DFT results

Mo2KSbO8 [P-1] / r2SCAN / mean atomic volume: 16 Å^3/atom